First-principles data

Crystal; Space group; Case; Method; Remark; Minimum eigenvalue of ΔP_ij = P_ij(saddle) − ⟨P_ij(ground state)⟩, averaged over orientations, P being the elastic dipole tensor (positive for expansion) [eV]; Second-largest eigenvalue of the migration dipole tensor P_sad − ⟨P_gs⟩, ground state averaged over its orientations, positive sign for dilation [eV]; Largest principal value of the saddle-point elastic dipole tensor relative to the orientationally averaged ground-state dipole tensor (positive for lattice expansion) [eV]
theta-tantalum nitride; -; migration of the Pd_{Ta}–Vac_{Ta} pair, path: the lowest for long-range travel within one plane; r2SCAN; "a rival form or path lies close; not checked against measurements"; 2.2; 3.8; 14.2
rutile germanium dioxide; P4_2/mnm; migration of the Sn_{Ge}–Vac_{Ge} pair, path: the lowest for long-range travel along one line, charge -4; HSE06; "a rival form or path lies close; not checked against measurements"; -11.9; -7.0; 20.9
cubic CaF2 (calcium fluoride); Fm-3m; interstitial tin (Sn_{i}) diffusion, path: the lowest for long-range travel, charge 0; DD-r²SCAN; "depends on the cell's size; a rival form or path lies close; not checked against measurements"; -3.5; 0.1; 15.6
zinc-blende GaP; F-43m; Zn migration by the vacancy mechanism, path: the lowest for long-range travel, on Ga's site, paired with a vacancy of Ga, charge -4; HSE06; "the pair may not be bound; a rival form or path lies close; not checked against measurements"; -3.9; -0.9; 5.3
zinc-blende boron nitride; -; migration of the Hf_{B}–Vac_{B} pair, path: the lowest for long-range travel, charge -2; PBEsol; not checked against measurements; -23.6; 5.7; 25.5
ZB gallium arsenide; -; interstitial sulfur (S_{i}) diffusion, path: the lowest for long-range travel, charge 0; PBEsol; the same calculation in r2SCAN missed its lab check; -4.5; 3.9; 5.3
wurtzite beryllium oxide; -; interstitial fluorine (F_{i}) diffusion, path: the lowest for long-range travel, charge +1; HSE06; "a rival form or path lies close; not checked against measurements"; -9.1; 1.3; 6.1
ZrSiO4; I41/amd; W migration by the interstitial mechanism, path: the lowest for long-range travel along one line, charge +2; r2SCAN; "a change of spin could lower the barrier; the supercell may bias an open shell's anisotropy; not checked against measurements"; -3.9; 3.7; 10.6